DFT results

AuCu4Sn3 [Pmm2, No. 25], neutral tin monovacancy (site 1 of 3), 32-atom cell, μ_i = μ_i(pure element)
functional: HSE06
remark: doubtful: it includes the strain energy of another functional's geometry
E_f: 1.56 eV

Cr2TaNbF12 [I4/mmm]
functional: r2SCAN
net spin moment: 0.22 μ_B/atom

BaCaBiBr [R-3m], (10-11) surface, 13.5 Å film
functional: optB88-vdW
remark: doubtful: it includes the strain energy of another functional's geometry
surface energy: 0.56 J/m^2

ZrPd2Sb [P63/mmc, No. 194], (10-10) facet, thickness t = 3.8 Å
functional: r2SCAN
surface energy: 1.66 J/m^2